Calculated properties

Compound	Space group	Case	Theory	Mean tensile surface stress (τ_11 + τ_22)/2 [N/m]
NiSrGe2(010) slab	#63	Ge termination above Sr	r²SCAN	-1.6
AlBiBa2S5(010) slab	#62	Ba termination above S	r2SCAN+rVV10	0.1
Sn2PtRuNb2(110) slab	#122	Sn2PtRuNb2 termination above Sn2PtRuNb2	r²SCAN	2.1
Cd2OSe(101) slab	#122	half a layer of Cd termination above Se	r²SCAN	1.3
rock-salt BiSc(110) slab	#225	half a layer of BiSc termination above BiSc	r2SCAN+rVV10	0.8
GaAg2Ca5(101) slab	#140	half a layer of Ca termination above Ca and Ag	r²SCAN	0.6
Ir2Y6O(10-1) slab	#14	2 Y termination above Y	r²SCAN	2.1
Zn5Te4S	Imm2	(100) surface, ending in Zn5Te4S over Zn5Te4S	r2SCAN+rVV10	0.3
SnCu3F8(101) slab	#21	F (out of CuF2) termination above CuF (out of CuF2) and CuSnF4	r²SCAN	0.5
Sr3Pd3Zn	Cmcm	(010) surface, ending in 2 Sr over Pd	r²SCAN	1.2
base-centered orthorhombic (BCO) NiTi(010) slab	-	Ti termination above Ni	r²SCAN	1.5
MgCuLaS3(001) slab	#11	S termination above MgS	r²SCAN	2.2
AlFe3Sc2(10-11) slab	#194	half a layer of Al termination above ScFe	r²SCAN	1.1
orthorhombic Mo2C(001) slab	-	Mo termination above C	r²SCAN	2.8
UCoGa5	P4/mmm	(112) surface, ending in 2 Ga over UCoGa	r²SCAN	1.2
Zr4CN(101) slab	#74	half a layer of C termination above 4 Zr	r²SCAN	0.6